Calculated properties

CaCo2O4 (P-6) (without spin polarization) was studied in r2SCAN, where its bulk modulus B0 equals 214 GPa. Within r2SCAN, NiGeTe (Pbca) is found to have a bulk modulus B0 of 97 GPa. Within r2SCAN+rVV10, In2BrCl2 (P4/mmm) is found to have a bulk modulus B0 of 32 GPa. Be2GeTe3 (R3m) was studied in r2SCAN+rVV10, where its bulk modulus B0 equals 53 GPa. Within r2SCAN, Zr3S4 (Pm-3m) is found to have a bulk modulus B0 of 124 GPa. Within r2SCAN+rVV10, CdZn2As2 (I41/acd) is found to have a bulk modulus B0 of 65 GPa. K2LiAsO4 (P212121) was studied in PBEsol, where its bulk modulus B0 equals 32 GPa. K2In2TeS3 (C2/c) was studied in r2SCAN+rVV10, where its bulk modulus B0 equals 22 GPa.